Crystal	Case	Method	Remark	Long-range migration barrier from the lowest-energy site, charge state +1 [eV]
H interstitial defect in amorphous SnO2	156-atom model no. 6	HISS	a learned potential made the glass; the activation energy is too high, to judge by measurements on In-Ga-Zn oxides	1.58
interstitial H in a non-crystalline In-Sn-Zn mixed oxide (In:Sn:Zn = 1:1:1 by moles of metal)	150-atom model no. 3	HISS	a learned potential made the glass; the activation energy is too high, to judge by measurements on In-Ga-Zn oxides	1.22
interstitial H in amorphous Sn-Zn oxide (Sn:Zn = 1:1)	155-atom sample no. 1	DD-PBE0	a learned potential made the glass; the activation energy is too high, to judge by measurements on In-Ga-Zn oxides	1.50